Calculated properties

With r2SCAN+U, we obtain for a (120)-oriented surface of ZnNi9O10 in P-1 a specific surface energy of 1.1 J m⁻².